{"formula": "GeLi₂Se₄Th", "sg": "P2/m, monoclinic", "xc": "r²SCAN", "volume [Å³ per atom]": 23.7}
{"formula": "IrPtTaZn", "sg": "I4̄m2, tetragonal", "xc": "SevenNet-l3i5 (machine-learned potential)", "volume [Å³ per atom]": 15.4}
{"formula": "F₆InTa", "sg": "Fm3̄m, cubic", "xc": "SevenNet-l3i5 (machine-learned potential)", "volume [Å³ per atom]": 24.9}
{"formula": "AsClSe", "sg": "P6₃mc, hexagonal", "xc": "PET-MAD-S 1.6+D3(BJ) (machine-learned potential)", "volume [Å³ per atom]": 23.8}
{"formula": "Hf₃SSe₂Te₃", "sg": "P3m1, trigonal", "case": "(0001) biaxial strain, ε = -3%", "xc": "r²SCAN+D3(BJ)", "volume [Å³ per atom]": 26.1}
{"formula": "CaHgO₂", "sg": "R3̄m, rhombohedral", "xc": "PET-OMAD-S (machine-learned potential)", "volume [Å³ per atom]": 17.0}
{"formula": "Mo5Pt3", "sg": "Cmmm", "xc": "BEEF-vdW", "volume [Å³ per atom]": 15.6}
{"formula": "CGeSn₆", "sg": "P3m1, trigonal", "case": "(0001) biaxial strain, ε = +2.4%", "xc": "r²SCAN", "volume [Å³ per atom]": 29.7}
{"formula": "Al₃Co₅FeSi₃", "sg": "Imm2, orthorhombic", "xc": "MACE-MPA-0 (machine-learned potential)", "volume [Å³ per atom]": 10.8}
{"formula": "CdMg₂S₅Zn₂", "sg": "Cm, monoclinic", "xc": "PBEsol", "volume [Å³ per atom]": 21.5}
{"formula": "AgSn₂", "sg": "Fm3̄m, cubic", "case": "(111) biaxial strain, ε = -1.6%", "xc": "PET-OMAD-S (machine-learned potential)", "volume [Å³ per atom]": 24.6}
{"formula": "delafossite PdCoO2", "sg": "R-3m", "xc": "PBEsol", "volume [Å³ per atom]": 10.1}